First-principles data

RbAsCl6 [R-3, no. 148]; rev-vdW-DF2; magnetization M 0.00 Bohr magnetons per atom
AuCa3Na2Sb3 [Imm2, no. 44]; HSE; magnetization M 0.00 Bohr magnetons per atom
BeNi2Ti [Fm-3m, no. 225]; GGA-PBE; magnetization M 0.00 Bohr magnetons per atom
NbRhO4 [Cmm2, no. 35]; vdW-DF-cx; magnetization M 0.00 Bohr magnetons per atom
TlNa2As5S9 [P1, no. 1]; r2SCAN+rVV10; magnetization M 0.00 Bohr magnetons per atom
cubic CdKF3; vdW-DF3-opt2; magnetization M 0.00 Bohr magnetons per atom
MnBr3 [R-3c]; r2SCAN+U+rVV10; magnetization M 1.00 Bohr magnetons per atom
GaLuGe [Cmcm, no. 63]; r²SCAN; magnetization M 0.00 Bohr magnetons per atom
Ba3TiAu4 [I-43m]; GGA-PBEsol; magnetization M 0.00 Bohr magnetons per atom
LaBN2 [P21, no. 4]; r²SCAN; magnetization M 0.00 Bohr magnetons per atom
Lu3Si3C2H [P-62m, no. 189]; r²SCAN; magnetization M 0.00 Bohr magnetons per atom
TaGaBa2O6 [Fm-3m, no. 225]; HSE; magnetization M 0.00 Bohr magnetons per atom
HgCs2Se2 [Pbam, no. 55]; r2SCAN+rVV10; magnetization M 0.00 Bohr magnetons per atom
GeIBr [P3m1, no. 156]; r2SCAN+rVV10; magnetization M 0.00 Bohr magnetons per atom
Na2O2 [P4/mbm, no. 127]; r2SCAN+rVV10; magnetization M 0.00 Bohr magnetons per atom
CdCu2B2O6 [P21/c, no. 14]; r²SCAN; magnetization M 0.00 Bohr magnetons per atom
HgNa2F2 [I4/mmm, no. 139]; r2SCAN+rVV10; magnetization M 0.00 Bohr magnetons per atom
Pb4TlK3O6 [R3, no. 146]; r²SCAN; magnetization M 0.00 Bohr magnetons per atom
YCaTe2 [P4/mmm, no. 123]; r2SCAN+rVV10; magnetization M 0.00 Bohr magnetons per atom
SnBiPo [P4/nmm]; r²SCAN; magnetization M 0.00 Bohr magnetons per atom
BiPbBa2O6 [Fm-3m, no. 225]; r²SCAN; magnetization M 0.00 Bohr magnetons per atom
Co3MnTiGe [P3m1, no. 156]; r²SCAN; magnetization M 1.00 Bohr magnetons per atom
Hf2SrRaO6 [Cmcm, no. 63]; r²SCAN; magnetization M 0.00 Bohr magnetons per atom
Li2PNS2 [Cmc21, no. 36]; r²SCAN; magnetization M 0.00 Bohr magnetons per atom